Formula  Symmetry  Theory  Relative energy of the lowest competing CSP structure (this crystal = 0) [meV/atom]
RbLi2AlF6  Immm  the learned potential PET-MAD  -23